[r²SCAN] tetragonal intermetallic Y2ZnGa in P4/mmm: heat of formation = -0.54 eV per atom
[r²SCAN] monoclinic AlCs2P3O10 in P21/c: dE_g/dP = 175 meV/GPa, calculated dE_g/d ln V = -4.97 eV, calculated dE_g^dir/d ln V = -5.15 eV, K = 28.4 GPa
[r2SCAN shifted to the HSE06 gap] hexagonal ytterbium magnesium hydride (Yb4Mg3H14) in P-62m: calculated onset energy in excess of the band gap E_g = 0.02 eV, threshold energy for direct absorption of 10 per micrometer = 2.42 eV, linear absorption coefficient (direct transitions, 589 nm) = 0.00 per μm, theoretical maximum power conversion efficiency of a 0.5 μm thick solar cell from direct absorption = 14.6 %
[r²SCAN] tetragonal Au2Cu2ZrMg2Sc in P-4m2: unsigned quadrupole coupling constant (QCC) of Zr = 3.85 MHz, highest nuclear quadrupole resonance frequency of zirconium = 1.15 MHz, V_zz(Cu) = -0.31 ×10²¹ V/m², asymmetry parameter of the electric field gradient at Cu = 0.28, unsigned quadrupole coupling constant (QCC) of Cu = 1.66 MHz, highest nuclear quadrupole resonance frequency of copper = 0.839 MHz
[r2SCAN+U] MnCrF5 in C2/c: C46 = -3.1 GPa
[HSE06] SnGeVO6 in P42nm: largest magnitude of the magnetisation integrated over one V-centred atomic sphere = 0.82 μB
[r²SCAN] hexagonal Pd6Sb2P in P-62m: bare intraband plasma frequency ħω_p = 4.51 eV, lowest plasmon energy = 16.24 eV, plasmonic FOM (−Re ε/Im ε) at 633 nm = 0.17, solar absorptance at zero transmittance = 40 %, visible transmittance T_vis at a film thickness of 10 nm = 26 %, width of the hyperbolic frequency range = 0.00 eV
[r2SCAN+rVV10] monoclinic gold niobium telluride (AuNb2Te4) in C2/m: R(450 nm) = 48 %, R(550 nm) = 44 %, R(633 nm) = 44 %, R(650 nm) = 44 %
[r2SCAN+rVV10] monoclinic PtY4Te2S in P2/m: C46 = 16.0 GPa
[r2SCAN+rVV10] AgMnTe3 in R-3: 4d orbital population per Ag atom (occupied states) = 9.8, band center ε_4d − E_F of occupied Ag states = -4.43 eV, 3d orbital population per Mn atom (occupied states) = 5.6, band center ε_3d − E_F of occupied Mn states = -3.18 eV, 5s orbital population per Te atom (occupied states) = 1.9, band center ε_5s − E_F of occupied Te states = -11.24 eV
[r²SCAN] monoclinic intermetallic RbK3Cd2Sn2 in Pm: conduction-band density-of-states effective mass = 0.81 m_e, N_c at 300 K = 1.8e+19 cm^-3, splitting between the lowest and second-lowest conduction bands = 0.62 eV, effective mass (holes) = 0.90 m_e, m_dh* = 1.0 m_e, valence-band effective DOS at 300 K = 2.6e+19 cm^-3
[r2SCAN+U] rhombohedral CoGeB2O6 in R-3: shear modulus G = 98.5 GPa, E = 251 GPa, ν = 0.27, theoretical density = 4.73 g/cm3, K = 177 GPa, universal anisotropy factor A_U = 0.89
[r²SCAN] orthorhombic barium tantalum oxide (BaTa2O6) in Pbam: effective mass of electrons = 1.70 m_e
[r²SCAN] tetragonal CaTl2P4O12 in I-4: V_zz(Tl) = -8.35 ×10²¹ V/m², asymmetry parameter of the electric field gradient at Tl = 0.56, V_zz(Ca) = -0.34 ×10²¹ V/m², asymmetry parameter of the electric field gradient at Ca = 0.00, unsigned quadrupole coupling constant (QCC) of Ca = 0.332 MHz, highest nuclear quadrupole resonance frequency of calcium = 0.071 MHz
[r²SCAN] Sc3MgN in P21/m: ⟨V_Bader⟩(Sc) = 17.8 Å^3, ⟨V_Bader⟩(Mg) = 25.8 Å^3, ⟨V_Bader⟩(N) = 15.1 Å^3
[r2SCAN shifted to the HSE06 gap] orthorhombic lithium rhodium hydride (Li3RhH4) in Cmcm: a-axis refractive index at 589 nm = 0.73, refractive index for 589 nm light polarised parallel to the b-axis = 2.22, refractive index n_c at 589 nm = 2.28
[r²SCAN] Re2N in P63/mmc: unsigned quadrupole coupling constant (QCC) of N = 0.968 MHz, highest nuclear quadrupole resonance frequency of nitrogen = 0.726 MHz
[r2SCAN+rVV10] monoclinic MgBaGeS4 in P21/m: E_above_hull = 84 meV atom⁻¹, energy of cohesion = 4.29 eV per atom, theoretical density = 3.57 g/cm3
[r2SCAN+rVV10] monoclinic GdKSiS4 in P21: average partial charge on potassium by Bader partitioning = 0.85 e, average partial charge on gadolinium by Bader partitioning = 1.96 e, average partial charge on silicon by Bader partitioning = 2.71 e, average partial charge on sulfur by Bader partitioning = -1.38 e
[r²SCAN] orthorhombic scandium nickel germanide (ScNi6Ge6) in Immm: calculated band gap = 0.00 eV
[HSE06] cubic rubidium silver iron fluoride (Rb2AgFeF6) in Fm-3m: largest magnitude of the magnetisation integrated over one Fe-centred atomic sphere = 4.11 μB
[r²SCAN] Ba2Mg6ZnAl in R-3m: V_zz(Al) = -0.24 ×10²¹ V/m², asymmetry parameter of the electric field gradient at Al = 0.00, unsigned quadrupole coupling constant (QCC) of Al = 0.842 MHz, highest nuclear quadrupole resonance frequency of aluminum = 0.253 MHz
[r²SCAN] orthorhombic intermetallic Ba2CaPd in Pnna: unsigned quadrupole coupling constant (QCC) of Ca = 3.07 MHz, highest nuclear quadrupole resonance frequency of calcium = 0.657 MHz, V_zz(Pd) = 2.38 ×10²¹ V/m², asymmetry parameter of the electric field gradient at Pd = 0.49, unsigned quadrupole coupling constant (QCC) of Pd = 38.0 MHz, highest nuclear quadrupole resonance frequency of palladium = 10.9 MHz
[r²SCAN] BiO2 in I4/m: density of states at the Fermi level = 0.42 per eV per atom
[r2SCAN+U shifted to the HSE06 gap] NaCo2FeF8 in Cmmm: a-axis refractive index at 589 nm = 1.60, refractive index for 589 nm light polarised parallel to the b-axis = 1.56, refractive index n_c at 589 nm = 1.59
[r2SCAN+U+rVV10 shifted to the HSE06 gap] monoclinic cesium potassium vanadium iodide (Cs2KVI6) in C2/m: calculated onset energy in excess of the band gap E_g = 0.21 eV, threshold energy for direct absorption of 10 per micrometer = 3.42 eV, linear absorption coefficient (direct transitions, 589 nm) = 0.26 per μm, theoretical maximum power conversion efficiency of a 0.5 μm thick solar cell from direct absorption = 17.1 %
[r²SCAN] tetragonal rubidium lithium zinc sulfide (RbLiZnS2) in I-4m2: valence-band hole effective mass within the ab plane = 1.6 m_e, effective hole mass along the crystallographic c axis = 3.1 m_e
[r2SCAN+rVV10] monoclinic barium phosphide (BaP3) in P21/c: B/G ratio = 1.71, speed of sound (longitudinal) = 4.60 km s⁻¹, transverse wave speed c_T = 2.64 km s⁻¹, average sound velocity = 2.93 km s⁻¹, T_D = 298 K, κ_ph,min = 0.64 W m-1 K-1
[r²SCAN] tetragonal intermetallic Ti2VAu in P4/mmm: heat of formation = -0.28 eV per atom
[r²SCAN] Ta2Ru3Pd3 in Pmmm: C44 = 179 GPa, C55 = 182 GPa, C66 = 168 GPa
[r2SCAN+U] monoclinic Mn3OF5 in C2/m: C11 = 187 GPa, C12 = 62.9 GPa, C13 = 112 GPa, C22 = 171 GPa, C23 = 57.3 GPa, C33 = 194 GPa
[r2SCAN+rVV10] rhombohedral tantalum sulfide (TaS2) in R-3m: V_zz(Ta) = -15.9 ×10²¹ V/m², asymmetry parameter of the electric field gradient at Ta = 0.00, unsigned quadrupole coupling constant (QCC) of Ta = 1220 MHz, highest nuclear quadrupole resonance frequency of tantalum = 261 MHz